{"compound": "Co₇Fe", "space_group": "Fmmm, #69", "method": "EAM (force field)", "bulk modulus [GPa]": 170}
{"compound": "ZnCs₃Cl₅", "space_group": "I4/mcm, #140", "system": "cell parameters taken from Rb₃ZnCl₅", "method": "HSE06@PBE", "calculated smallest direct gap [eV]": 6.059}